First-principles data

Ag2MnGeS4 [Pna21, no. 33]
functional: DFT (r2SCAN)
energy separation to the next valence band of the same spin: 0.00 eV

Sr2In5Sn4 [C2/m, no. 12]
functional: DFT (r2SCAN)
shear modulus of elasticity: 12.1 GPa
Young modulus: 32.9 GPa
Poisson's ratio σ: 0.36
mass density: 6.27 g/cm³
bulk modulus: 40.2 GPa
universal elastic anisotropy (AU): 0.80

Ca2Ni2Sn [C2/c, no. 15]
functional: DFT (r2SCAN)
perceptual lightness L*: 79
CIE a*: -1
CIELAB b* (+ yellow, − blue): 8
C*ab: 8

TlAg3S2 [Pbcn]
functional: r2SCAN shifted to the HSE06 gap
refractive index along the a axis at 589 nm: 3.41
refractive index n along [010] at λ = 589 nm: 3.76
index of refraction along c at a wavelength of 589 nm: 3.95

CsGdMgTe3 [Cmcm, no. 63]
functional: r2SCAN+rVV10
number of electrons in occupied 5p states per Cs atom: 6.0
normalized first moment of the occupied Cs 5p projected density of states about the VBM: -8.23 eV
number of electrons in occupied 5d states per Gd atom: 1.9
number of electrons in occupied 4f states per Gd atom: 7.1
normalized first moment of the occupied Gd 4f projected density of states about the VBM: -5.03 eV
number of electrons in occupied 5s states per Te atom: 1.8

Sc3SiC [Cmcm]
functional: DFT (r2SCAN)
dNN(Sc–C): 2.28 Å
dNN(Sc–Si): 2.83 Å

ZrNb3Mn8 [Cm, no. 8]
functional: DFT (r2SCAN)
Bader partial charge averaged over Zr sites: 1.30 e
Bader partial charge averaged over Nb sites: 0.56 e
Bader partial charge averaged over Mn sites: -0.37 e

Sc3FeGa3Ge2 [P-62m, no. 189]
functional: DFT (r2SCAN)
mean Bader atomic volume of scandium: 11.5 Å³
mean Bader atomic volume of iron: 16.3 Å³
mean Bader atomic volume of gallium: 17.3 Å³
mean Bader atomic volume of germanium: 24.8 Å³

Al4As2O9 [Pbam]
functional: r2SCAN + spin-orbit coupling
Eg (r2SCAN+SOC): 4.34 eV

Sr2Ni3PdSb4 [P-4m2, no. 115]
functional: DFT (r2SCAN)
ΔEf: -0.64 eV per atom

Cu(BF4)F [P4/n, no. 85]
functional: r2SCAN+U
Vzz at the Cu nucleus: 27.0 ×10²¹ V/m²
asymmetry parameter η of the Cu EFG tensor: 0.00
Cu quadrupolar coupling magnitude: 144 MHz
max. NQR freq. (Cu): 71.8 MHz
Vzz at the B nucleus: 0.138 ×10²¹ V/m²
asymmetry parameter η of the B EFG tensor: 0.00

SrLa2As3 [P-3m1, no. 164]
functional: r2SCAN+rVV10
ωp: 2.64 eV
rms Fermi velocity ⟨v_F²⟩^(1/2): 2.99 ×10⁵ m/s
product of electrical resistivity ρ and carrier mean free path λ: 22.8 ×10⁻¹⁶ Ω m²
ħω_p,min: 2.17 eV
highest plasma frequency ωp in any direction: 2.84 eV
ρλ along the most favorable axis: 20.3 ×10⁻¹⁶ Ω m²

SrPdCuSbAs [P4/nmm]
functional: DFT (r2SCAN)
real permittivity ε′ at 633 nm: -3.2
imaginary part of the relative permittivity at 633 nm: 5.9

HfTaMo2 [P4/mmm]
functional: DFT (r2SCAN)
spectral reflectance R(λ) at 450 nm: 44 %
spectral reflectance R(λ) at 550 nm: 45 %
spectral reflectance R(λ) at 633 nm: 56 %
spectral reflectance R(λ) at 650 nm: 60 %

BaPdIn6 [P4/mmm, no. 123]
functional: DFT (r2SCAN)
ΔEf: -0.49 eV per atom

Ba2PdAg3Sb4 [P-4m2]
functional: r2SCAN+rVV10
number of electrons in occupied 5s states per Sb atom: 1.8
antimony 5s band centre (filled states only, Fermi level at zero): -9.43 eV
number of electrons in occupied 5p states per Sb atom: 4.0
antimony 5p band centre (filled states only, Fermi level at zero): -2.85 eV

CsTlGeSeS2 [C2/m, no. 12]
functional: hybrid DFT (HSE06)
theoretical minimum direct energy gap: 2.84 eV
theoretical band gap with SOC: 2.44 eV
theoretical min. direct gap (incl. SOC): 2.76 eV

Ca2MoN3 [P-1, no. 2]
functional: DFT (r2SCAN)
band gap pressure coefficient: -11.6 meV/GPa
theoretical ∂Eg/∂(ln V): 1.12 eV
theoretical direct band gap deformation potential ∂Eg,dir/∂ln V: 1.46 eV
bulk modulus: 96.0 GPa

Na6AgBr8 [Fm-3m, no. 225]
functional: r2SCAN+rVV10
dNN(Ag–Br): 2.78 Å
dNN(Na–Br): 2.92 Å

HoB12 [Fm-3m, no. 225]
functional: DFT (r2SCAN)
shear modulus of elasticity: 213 GPa
Young modulus: 485 GPa
Poisson's ratio σ: 0.14
mass density: 4.69 g/cm³
bulk modulus: 225 GPa
universal elastic anisotropy (AU): 0.22
experimental value: density 4.655 g/cm³ (UB12 type, powder, X-ray density)

perovskite CaZrS3 [Pnma, no. 62]
functional: hybrid DFT (HSE06)
theoretical band-gap energy: 2.03 eV

Rb2Fe4O7 [P-31m, no. 162]
functional: hybrid DFT (HSE06)
theoretical band-gap energy: 3.29 eV

TaMo2Si6 [C222, no. 21]
functional: DFT (r2SCAN)
Bader partial charge averaged over Ta sites: 0.89 e
Bader partial charge averaged over Mo sites: 0.25 e
Bader partial charge averaged over Si sites: -0.23 e

Zr4GaSn [P4/mcc, no. 124]
functional: DFT (r2SCAN)
mean atomic volume: 21.6 Å³ per atom